DFT results

| Crystal | System | Theory | Activation entropy at 298 K and 1 bar (from separated reactants, singlet path) [J/(mol K)] | Zero-point contribution to the activation enthalpy (from separated reactants, singlet path) [kJ/mol] |
|---|---|---|---|---|
| gas-phase oxidative addition Pt(acac)2 + Si2H6 → Pt(SiH3)2(acac)2 | acac: acetylacetonate | ωB97X-D3(BJ) | -154.0 | 2.1 |
| gas-phase reaction Si(CH3)3(OCH3) + SiH3OH → Si(CH3)3(OSiH3) + CH3OH | second reactant: a molecular model of a lone silanol, in its smallest model; surface modeled: silica | ωB97X-D3(BJ) | -186.1 | 4.4 |
| the gas-phase oxidative addition RhH(CO)3 + SiH2Cl2 → RhH(SiH2Cl)Cl(CO)3 | - | ωB97X-D3(BJ) | -178.1 | 5.0 |
| gas-phase reaction Hf(CH3O)(MeCp)2(CH3) + C6H5OH → Hf(OC6H5)(CH3O)(MeCp)(CH3) + MeCpH | second reactant: a molecular model of a phenolic hydroxyl; surface modeled: an oxidised carbon mask, or a resist; MeCpH: 1-methylcyclopentadiene | ωB97X-D3(BJ) | -187.9 | -13.4 |
| reaction SiHCl₃(g) + SiH₄(g) → SiH₃SiCl₃(g) + H₂(g) | - | ωB97X-D3(BJ) | -138.7 | 1.5 |
| gas-phase oxidative addition Rh(C2H4)Cp + CH3OH → RhH(C2H4)(CH3O)Cp | - | ωB97X-D3(BJ) | -173.3 | -2.9 |
| gas-phase reaction Ti(N(CH3)2)4 + C6H5OH → Ti(OC6H5)(N(CH3)2)3 + HN(CH3)2 | second reactant: a molecular model of a phenolic hydroxyl; surface modeled: an oxidised carbon mask, or a resist | ωB97X-D3(BJ) | -200.8 | -0.8 |
| protonolysis reaction SiHCl₃(g) + N₂H₄(g) → SiCl₃NHNH₂(g) + H₂(g) | - | ωB97X-D3(BJ) | -161.0 | -8.1 |